formula & space group & functional & result \\
\hline
Na2PaPuSe4 & P2/m & r2SCAN+rVV10 & Se 4p orbital occupancy per atom 4.6; occupied Se 4p band center relative to the Fermi level -3.65 eV \\
Ba₄B₈TeO₁₉ & Cc & r²SCAN & Te 5p orbital occupancy per atom 1.3; tellurium 5p band centre (filled states only, valence band top at zero) -5.36 eV; O 2p orbital occupancy per atom 5.0; oxygen 2p band centre (filled states only, valence band top at zero) -2.73 eV \\